Simulation summary

Q: What does r2SCAN+rVV10 give for the reaction C6H11* + H2O → C6H12O + H* at a full inhibitor layer of 3-hexyne (bound by hexyne + H* → C6H11*; 2.8 per nm²) on Cu native-oxide surrogate, Cu₂O(100) with 5.6 bridging OH per square nanometer (lateral cell area: 1.43 nm²) (remark: this method missed its lab check on layers' densities and losses; a higher saddle may lie on the way)?
A: The activation barrier (from the adsorbed state) is 2.05 eV and the transition-state energy (relative to the separated reactants) is 1.47 eV.

Task: estimate the BEEF-vdW on rescaled rev-vdW-DF2 geometries result for Ni_Pd in Pd(111) (site depth 2.3 Å) (remark: the same calculation in rev-vdW-DF2 missed its lab check on pure metals; magnetic, but relaxed without spin; reference state: magnetic, but relaxed without spin).
Answer: segregation energy (from the like site 4.5 Å deep, negative if this site is favored) -0.03 eV

Q: What does rev-vdW-DF2 on r2SCAN+rVV10 geometries give for one Kr atom in bond-switching model of amorphous SiO₂ at normal density (most favorable site in one cell, center to nearest glass atom 3.25 Å before insertion, shortest contact after insertion 3.27 Å for Kr–O) (remark: not checked against measurements; the glass is a bond-switching model)?
A: The solution energy (from the free gas, negative if bound) is -0.30 eV.

Q: What does rev-vdW-DF2 give for Mo(110) with adsorbed cyclo-C(CH₂CH₃)CH₂CH₂CH₂CH₂CH?
A: The zero-point energy change on adsorption is -0.12 eV, the net Bader charge on the adsorbate is -0.69 e, the work function change on adsorption (one adsorbate per 1.12 nm²) is -1.04 eV and the highest harmonic wavenumber of the adsorbate is 3011 cm-1.

Q: What does CCSD(T)//ωB97X-D3(BJ) give for the gas-phase dissociative electron attachment e⁻ + PCl2(NEtMe) → PCl2 + NEtMe⁻ (remark: not checked against measurements)?
A: The thermochemical threshold energy at 0 K is 2.52 eV.

Q: What does one-shot HSE06 on r2SCAN+rVV10 orbitals and geometries give for a freestanding (112̄0)-oriented α-Al₂O₃ (corundum structure, R3̄c) film 4 cation layers thick (indexed with a = 4.8 Å, b = 4.8 Å, c = 13.0 Å, no adsorbates) (remark: this method missed its lab check; the k-mesh can miss a band edge)?
A: The ionisation energy (from the bulk band edge, mean of both faces) is 9.70 eV.

Task: estimate the PBE0-D3(BJ)//ωB97X-D3(BJ) result for the gas-phase dissociative ionization e⁻ + In(C5Me5)Me2 → In(C5Me5)Me⁺ + CH3 + 2 e⁻ (remark: not checked against measurements).
Answer: thermochemical threshold energy at 0 K 7.74 eV

Q: What does r2SCAN ΔSCF on HSE06 geometries give for a Si atom (bonded to 3 Si at 2.36 to 2.37 Å; 0.0 Å from the defect's centre; 0.4 Å into the Si from the interface) at a Si dangling bond (backed by three Si, a centre of the Pb family) (charge -1; 0.4 Å into the Si from the interface) in a stack of SiO₂-covered Si(111) (remark: atoms' shifts narrowly missed their lab check; one small model of the interface; the frozen core made Si's shifts 12% too large in test molecules)?
A: The core-level Si 2p binding-energy shift (relative to the mean line inside the Si without the defect) is -1.44 eV.

Q: What does r2SCAN+rVV10 give for HfO₂:Si (18.8 cat%) in the monoclinic P21/c phase (σ = 0, single SQS configuration, Hf₂₆Si₆O₆₄) (remark: the monoclinic phase is strongly distorted)?
A: The mean Bader charge of Si is 3.30 e, the mean Bader charge of Hf is 2.72 e and the mean Bader charge of O is -1.42 e.

Q: What does r2SCAN give for a N–vacancy defect pair (N_O–V_O) in polar orthorhombic HfO₂ in Pca2₁ (most stable configuration of each charge state) (remark: not checked against measurements)?
A: The lowest principal value of the elastic dipole (positive if it expands the crystal) (charge -1, Fermi level at the valence band top) is -1.1 eV, the middle principal value of the elastic dipole (positive if it expands the crystal) (charge -1, Fermi level at the valence band top) is -0.5 eV and the highest principal value of the elastic dipole (positive if it expands the crystal) (charge -1, Fermi level at the valence band top) is 4.2 eV.

Task: estimate the RPBE on rescaled PBEsol geometries result for the step running along the [001] direction on the (110) facet of cubic Ta in Im3̄m (no reconstruction, monolayer-high, from the (750) vicinal surface with 13.9 Å wide terraces) (remark: the same calculation in r2SCAN+rVV10 missed its lab check).
Answer: step formation energy per period 378 meV and step formation energy per length 113.3 meV/Å

Task: estimate the PBEsol on rescaled r2SCAN geometries result for a free-standing 0.67 nm thick (100) film of Mo3Si in Pm-3n (5 atomic layers, both faces Mo/Si-terminated) (remark: not checked against measurements).
Answer: excess energy over the bulk crystal (0 K, surplus atoms referred to diamond Si) 0.701 eV/atom and excess energy per nominal surface area (0 K, surplus atoms referred to diamond Si) 2.62 J/m²